DFT results

Y-Ag-Sn compound YAgSn in P$\bar{6}$2m by r²SCAN -> DOS at the Fermi level (SOC included) 0.14 per eV per atom
In$_{4}$GeSb$_{2}$Po in I$\bar{4}$2m by r2SCAN+rVV10 -> DOS at the Fermi level (SOC included) 0.00 per eV per atom
Ca-Y-Pt-Sn compound CaYPt$_{4}$Sn$_{2}$ in P$\bar{6}$m2 by r²SCAN -> DOS at the Fermi level (SOC included) 0.51 per eV per atom
potassium cobalt osmium phosphide KCoOsP$_{2}$ in I$\bar{4}$m2 by r²SCAN -> DOS at the Fermi level (SOC included) 0.34 per eV per atom, cohesive energy with SOC 4.57 eV per atom
VWRh2 in P4/mmm by r²SCAN -> DOS at the Fermi level (SOC included) 0.77 per eV per atom, cohesive energy with SOC 5.95 eV per atom
In-Sn-Bi compound In$_{8}$SnBi$_{6}$ in R$\bar{3}$ by r2SCAN+rVV10 -> DOS at the Fermi level (SOC included) 0.47 per eV per atom
NiRhPtGa in I-4m2 by r²SCAN -> DOS at the Fermi level (SOC included) 0.61 per eV per atom
Ni-Pt compound Ni$_{4}$Pt$_{5}$ in I4/mmm by r²SCAN -> DOS at the Fermi level (SOC included) 0.77 per eV per atom, cohesive energy with SOC 4.96 eV per atom
CuInSn in P21/m by r²SCAN -> DOS at the Fermi level (SOC included) 0.28 per eV per atom
yttrium tantalum germanide Y$_{2}$Ta$_{3}$Ge$_{4}$ in P2$_{1}$/c by r²SCAN -> DOS at the Fermi level (SOC included) 0.41 per eV per atom
Pd-Au-Ga compound PdAu$_{5}$Ga$_{4}$ in C2/m by r²SCAN -> DOS at the Fermi level (SOC included) 0.35 per eV per atom
Ti-Ir-Al compound Ti$_{2}$IrAl in F$\bar{4}$3m by r²SCAN -> DOS at the Fermi level (SOC included) 0.55 per eV per atom, cohesive energy with SOC 5.60 eV per atom